Simulation summary

DFT-r2SCAN run on orthorhombic BaCu2Se2 finished: ⟨ħω_LO⟩ = 19 meV
r²SCAN+rVV10 and r²SCAN run on Zn4TeSe3 [P-43m] finished: ⟨ħω_LO⟩ = 30 meV
DFT-r2SCAN run on BaTm2ZnO5 [Pnma] finished: ⟨ħω_LO⟩ = 61 meV
r²SCAN+rVV10 and r²SCAN run on SiAs4Se8 [F-43m] finished: ⟨ħω_LO⟩ = 22 meV
r²SCAN+rVV10 and r²SCAN run on WMoSe4 [P-6m2] finished: ⟨ħω_LO⟩ = 35 meV
r²SCAN+rVV10 and r²SCAN run on CaGaAlSe4 [P4/nbm] finished: ⟨ħω_LO⟩ = 30 meV
DFT-r2SCAN run on kyanite (Al2SiO5) [P-1] finished: ⟨ħω_LO⟩ = 104 meV
r²SCAN+rVV10 and r²SCAN run on Cu3TaTe3S [R3m] finished: ⟨ħω_LO⟩ = 26 meV